crystal, symmetry, system, functional, remark, result
sapphire (aluminum oxide), -, "silicon–lanthanum defect pair (Si_Al–La_Al), charge 0, spin 1/2, about C1 symmetry, nucleus: O with 1 Si at 1.71 Å, 2 Al at 1.83 to 1.93 Å and 1 La at 2.55 Å, 1.71 Å from the atom with the most spin", DD-PBE0 on HSE06 geometries, "this charge is never the stable one; the sign means little, as η is near 1", quadrupolar coupling constant χ of oxygen-17 -3.63 MHz
ferroelectric orthorhombic hafnia, -, "zirconium–carbon defect pair (Zr_Hf–C_O), charge +1, spin 1/2, on the O site with 4 Hf at a mean 2.18 Å, about C1 symmetry, nucleus: O with 2 Hf at 2.03 to 2.08 Å and 1 Zr at 2.24 Å, 2.56 Å from the atom with the most spin", r2SCAN on HSE06 geometries, the electron may be partly the host's own, quadrupolar coupling constant χ of oxygen-17 1.74 MHz; ∫(ρ↑ − ρ↓) dV over the atom's Voronoi cell 0.043 electrons
HfZrO4, Pc, "F on O's site next to W on Hf's site, polar orthorhombic phase, Hf and Zr in alternate (001) planes, charge +1, spin 1, on the O site with 2 Hf and 1 Zr at a mean 2.11 Å, about C1 symmetry, nucleus: O with 1 W at 2.07 Å, 2 Zr at 2.14 to 2.26 Å and 1 Hf at 2.24 Å, 2.07 Å from the atom with the most spin", r2SCAN on HSE06 geometries, -, quadrupolar coupling constant χ of oxygen-17 -2.57 MHz; ∫(ρ↑ − ρ↓) dV over the atom's Voronoi cell 0.066 electrons